Computed values

When an unsupported (110) slab of rutile SnO2 (space group P42/mnm) containing 6 cation layers (2×1 surface cell, no adsorbates) is calculated with r²SCAN+rVV10 (remark: not checked against measurements; the k-mesh can miss a band edge), the ionisation energy (mean of both faces) is 7.77 eV, the electron affinity (mean of both faces) is 6.42 eV and the calculated band gap (counting any surface states) is 1.35 eV.
When a free-standing (001) film of 6 cation layers cut from tetragonal (P42/nmc) HfO2 (indexed on a 3.6 × 3.6 × 5.2 Å cell, with 2 HCl taken up on each face per 25 Å² cell) is calculated with LDA on r²SCAN+rVV10 geometries (remark: not checked against measurements; the bare film is only metastable), the energy change from the bare film (per HCl taken up, negative if favorable) is -1.766 eV.
We ran PBEsol ΔSCF on HSE06 geometries on an O atom (bonded to 1 H at 0.97 Å and 3 Zr at 2.17 to 2.66 Å; bonded to the added H; 2.0 Å into the amorphous ZrO2 from the interface) at interstitial H (charge +1; 2.4 Å into the amorphous ZrO2 from the interface) in a stack of amorphous ZrO2 on amorphous Al2O3 (remark: atoms' shifts narrowly missed their lab check; one small model of the interface) and found that its core-level O 1s binding-energy shift (relative to the mean line inside the amorphous ZrO2 without the defect) is 1.29 eV, its initial-state part of the O 1s shift (relative to the mean line inside the amorphous ZrO2 without the defect) is 0.63 eV and its final-state (screening) part of the O 1s shift (relative to the mean line inside the amorphous ZrO2 without the defect) is 0.66 eV.
When the gas-phase ligand-exchange reaction AlH(CH3)2 + SnCl4 → AlH(CH3)Cl + Sn(CH3)Cl3 is calculated with transition-state theory with Eckart tunneling on r²SCAN-D4//ωB97X-D3(BJ) (remark: not checked against measurements; overstated, as the saddle lies below the reactants), the log10 of the rate constant in cm³ molecule⁻¹ s⁻¹ (100 °C, high-pressure limit) is -14.6, the log10 of the rate constant in cm³ molecule⁻¹ s⁻¹ (200 °C, high-pressure limit) is -14.6, the log10 of the rate constant in cm³ molecule⁻¹ s⁻¹ (300 °C, high-pressure limit) is -14.6 and the log10 of the rate constant in cm³ molecule⁻¹ s⁻¹ (400 °C, high-pressure limit) is -14.6.
We ran r²SCAN on HSE06 geometries on the Si-Sr pair (Si_Hf–Sr_Hf) in ordered Hf0.5Zr0.5O2 (space group Pc) (polar orthorhombic phase, Hf and Zr in alternate (001) planes, charge -1, spin 1/2, about C1 symmetry, nucleus: Zr with 7 O at 2.06 to 2.34 Å, 2.15 Å from the atom with the most spin) (remark: this charge is never the stable one; the isotropic part is numerically unsure by about 3 MHz; the isotropic part lacks core polarization; in a test radical the isotropic part was over 25% off the all-electron value) and found that its isotropic ⁹¹Zr hyperfine coupling a is 0.41 MHz.
We ran harmonic transition-state theory on RPBE//rev-vdW-DF2 on the SiH3N(CH3)2* → N(CH3)2* + SiH3* step on a mixed Co/Si-terminated CoSi(100) slab carrying 1.3 co-adsorbed iPr-amd per nm² (1.56 nm² cell, iPr-amd: N,N'-diisopropylacetamidinate) (remark: the program warned about an electronic state; only an estimate, as no saddle converged; may be too fast, as any rise to the separated fragments isn't counted) and found that its log10 of the reaction probability per collision from the gas (300 °C, if the layer doesn't block it) is -20.7.
When an O atom (bonded to 1 In, 2 Ga and 1 Zn; 2.83 Å from the defect) at an O vacancy holding two H (charge 0; as two H on metals; the missing O was bonded to 2 Ga and 1 Zn; nearest metals Ga at 1.8 Å, Ga at 1.9 Å, Zn at 2.5 Å, Ga at 2.6 Å and Zn at 3.2 Å) in a-In–Ga–Zn–O with cation ratio In:Ga:Zn = 1:3:6 is calculated with DFT-r2SCAN (remark: not checked against measurements; a learned potential made the glass; with the core hole its sign may differ), the initial-state O 1s binding-energy shift (relative to its element's mean in the defect-free film) is -0.11 eV and the initial-state O 1s binding-energy shift (relative to the same atom without the defect) is 0.08 eV.
We ran ωB97X-D3(BJ) on the reactant complex of the gas-phase protolysis Ir(Me-amd)(CO)2 + HCOOH → Ir(HCOO)(CO)2 + HMe-amd (singlet; HMe-amd: N,N'-dimethylacetamidine, Me-amd: N,N'-dimethylacetamidinate) and found that its entropy at 298 K and 1 bar relative to the separated reactants is -161.2 J/(mol K), its Ir-H distance (additional bond between the two reactants) is 2.27 Å, its Ir-H Mayer bond order (additional bond between the two reactants) is 0.27 and its total Hirshfeld charge on the first reactant's atoms is 0.08 e.
When a shorted capacitor of wurtzite Al0.67Sc0.33N (0001) between Pt(111) electrodes (8 cation planes thick, ordered alloy with zigzag chains of the rarer cation, fcc Pt strained to fit the film, abrupt single-domain model, with Ga in place of all the outermost cations at its top interface, polarized toward the top interface) is calculated with RPBE on r²SCAN+rVV10 geometries (remark: the same calculation in HSE06 missed its lab check), the electron barrier (interface that the polarization points away from) is 1.58 eV, the electron barrier (interface that the polarization points toward) is 2.02 eV, the hole barrier (interface that the polarization points away from) is 1.37 eV and the hole barrier (interface that the polarization points toward) is 0.93 eV.
We ran DFT (LDA) on a bilayer of α-In2Se3-type Al2Se3 (fourfold side down) in AbBcA CbBaC stacking (sites labeled bottom to top, uppercase for anions and lowercase for cations) (remark: not checked against measurements; rough, as the gap is nearly or fully closed) and found that its calculated band gap is 0.05 eV.
We ran TASK on r²SCAN geometries on MgZnO2 (Pmc21) with 12.5% of the Mg sites occupied by Si (2.6×10²¹ cm⁻³) (chemically ordered alloy, periodic neutral impurities, r2SCAN lattice of the undoped host, spin-orbit coupling neglected) (remark: not checked against measurements) and found that its band velocity relative to the undoped band's (corrected for the array's band folding, at the Fermi surface) is 0.88, its spectral weight kept by the unfolded band (at the Fermi surface) is 84 %, its share of the band on Si (at the Fermi surface) is 1.3 % and its share of the band on the replaced atom before doping (at the Fermi surface) is 0.7 %.
When (Sc, V) co-doped monoclinic Hf0.5Zr0.5O2 (P21/c) with 9.38% Sc and 9.38% V on the cation sites (zero stress, one Hf13Zr13Sc3V3O64 special quasirandom structure (SQS)) is calculated with DFT (LDA), the mean static permittivity (at fixed strain) is 22.8, the lowest principal static permittivity (at fixed strain) is 17.9, the middle principal static permittivity (at fixed strain) is 24.6 and the highest principal static permittivity (at fixed strain) is 26.0.
We ran DFT-PBEsol on the band of the O-H stretch of weakly hydrogen-bonded OH bonded to Si (the lower in wavenumber of 2 such; one mode per cell) at the reacting site after the step O-Ru(C5H5)* + H2O + H2O → O-Ru(OH)* + CpH + H2O (earlier: RuCp2 binds at O-H and loses Cp as CpH) on α-cristobalite SiO2(101) with 4.9 single silanols per nm² (1.6 nm² cell) (remark: the product may have lower forms) and found that its mean length of the stretching bonds is 0.983 Å.
We ran PBEsol on HSE06 geometries on the B-Sc pair (B_Al–Sc_Al) in AlN (charge -1, spin 1/2, about C1 symmetry, nucleus: Al with 4 N at 1.88 to 1.90 Å, 5.31 Å from the atom with the most spin) and found that its net spin on the atom (in its Voronoi cell) is 0.015 electrons.
When the H interstitial at SiO2/polar Al0.25Ga0.75N interfaces (3.6 Å into the a-SiO2 layer from interface 1 with the (0001) metal face of Al0.25Ga0.75N, bonds to 1 O when charged +1, to 1 Si when charged -1) is calculated with TASK (remark: one site in one model; the defect moves or rebonds away from this site; not converged with the cell's size; its depth differs with its charge; the same calculation in HSE06 missed its lab check), the effective correlation energy U (charge 0) is -3.15 eV.
We ran DFT (LDA) on a rutile TiO2 supercell (8 formula units) containing 2 interstitial H plus 2 In substituting for Ti (lowest-energy config. found, stress = 0, SG Pm, ideal rutile axes a ≤ b) (remark: the same calculation in r2SCAN+rVV10 missed its lab check; undoped rutile TiO2 comes out much too soft) and found that its soft-mode frequency along a is 111 cm-1, its soft-mode frequency along b is 111 cm-1, its soft-mode frequency along c is 122 cm-1, its soft-mode share of the ionic permittivity along a is 0.18, its soft-mode share of the ionic permittivity along b is 0.25 and its soft-mode share of the ionic permittivity along c is 0.15.